| Formula | Space group | Case | Method | Wavenumber of the lowest-lying optical phonon at the Brillouin zone centre (negative if imaginary) [cm-1] |
|---|---|---|---|---|
| K$_2$PbSnSb$_2$ | P3m1, no. 156 | - | r2SCAN | 30.45 |
| Ta$_2$Ti$_2$CN | P-3m1, no. 164 | - | PET-MAD-S 1.6 (machine-learned potential) | 75.21 |
| TiNbMoZn | P4mm | -2% uniaxial strain along [001] | HSE06 | 142.0 |
| BeZn$_4$S$_5$ | I-4m2, no. 119 | (001)-plane biaxial strain: -1.2% | PET-OMAD-S+D3(BJ) (machine-learned potential) | 69.57 |
| 3R-MoS2 | R3m | +2% uniaxial strain along [1-100], other dimensions held | PET-MAD-S 1.6+D3(BJ) (machine-learned potential) | 259.5 |
| Sb$_4$S$_3$SeTe$_2$ | R3m, no. 160 | - | rVV10 | 15.49 |
| Cu3Au-type Pt$_3$Pb | - | - | HISS | 88.04 |
| AlInAsBi | Pmm2 | on the lattice of AlInSbBi | HSE06 | 56.62 |
| Ti$_4$LiCu | Cmmm, no. 65 | - | PET-OMat-S (machine-learned potential) | 126.8 |
| EuAg$_2$Zn$_2$ | I4/mmm, no. 139 | - | SevenNet-l3i5 (machine-learned potential) | 67.83 |
| Ga$_5$Al$_2$P$_3$Sb$_4$ | R3m, no. 160 | (0001)-plane biaxial strain: +1.5% | PET-OMAD-S (machine-learned potential) | 27.90 |
| Zr$_2$WSi$_6$ | C222, no. 21 | - | PBEsol | 107.3 |